First-principles data

Formula  Space group  System  Method  Intraband plasma frequency [eV]
CaLaInO2  I4mm  -  r2SCAN, from the optical spectrum  4.08
K4Ba3Bi7O21  R3  -  r2SCAN+rVV10, from the optical spectrum  3.46
Sr2LaY2Se4I2  P-3m1  -  r2SCAN+rVV10, from the optical spectrum  2.76
LaScTe6  Pmmn  -  r2SCAN+rVV10, from the optical spectrum  5.92
CoCu6Ga3  P4/mmm  -  r2SCAN, from the optical spectrum  7.08
Zr2TiS3Cl3  Pmmn  -  r2SCAN+rVV10, from the optical spectrum  2.79
Er3BiMgSe3  Pm-3m  -  r2SCAN+rVV10, from the optical spectrum  4.51
Hf4CN3  Cmmm  -  r2SCAN, from the optical spectrum  7.13
Y2ZrN3  C2/m  -  r2SCAN, from the optical spectrum  5.17
AlB4  P6/mmm  -  r2SCAN, from the optical spectrum  7.98
Ba2MnTe6  Amm2  wavelength: 633, thickness: 10  r2SCAN+rVV10, from the optical spectrum  5.61
BaAl4  I4/mmm  -  r2SCAN, from the optical spectrum  3.95
Ba3InTa4O12  Im-3m  -  r2SCAN, from the optical spectrum  4.27
Mo3O7F2  Cmcm  -  r2SCAN, from the optical spectrum  3.66
Cs3Ge  P1  wavelength: 555, thickness: 200  r2SCAN, from the optical spectrum  1.58
IrPdPt  P4/nmm  -  r2SCAN+rVV10, from the optical spectrum  6.70